First-principles data

formula & system & functional & remark & isotropic hyperfine coupling constant of ⁶⁷Zn [MHz] & ⁶⁷Zn dipolar hyperfine coupling T (A∥ = a$_{iso}$ + 2T) [MHz] \\
\hline
wurtzite zinc monoxide & complex of Li at the Zn position and a Zn monovacancy, charge -1, spin 1, about C1 symmetry, nucleus: Zn with 4 O at 1.93 to 2.01 Å, 3.97 Å from the atom with the most spin & HSE06 & the isotropic part lacks core polarization & -8.94 & 1.06 \\